PBEsol+D3(BJ) predicts that Sn$_5$Ga$_3$ (Pmmm, orthorhombic) (remark: doubtful: it includes the strain energy of another functional's geometry) has a ΔH$_f$ of -0.03 eV per atom.